Calculated properties

At the r2SCAN+rVV10 level, a surface O atom (bonded to Hf, and to Zr of the adsorbate; accepting an H bond from O; level with the adsorbate-free surface's top heavy atom) beside the adsorbed product of the step O-Zr(C5H5)(NMe2)2* + H2O → O-Zr(C5H5)(NMe2)(OH)* + HNMe2 (earlier: ZrCp(NMe2)3 binds at O-H and loses NMe2 as HNMe2) on hydroxylated monoclinic HfO2(-111), with 2.3 terminal OH and 2.3 bridging OH per nm² (coverage 0.76 per nm²) (remark: the product may have lower forms) shows a bonded O–Hf distance of 2.03 Å, a r(O_surf–Zr_ads) of 1.94 Å and a hydrogen-bond distance to the H of the donor O–H group of 1.83 Å.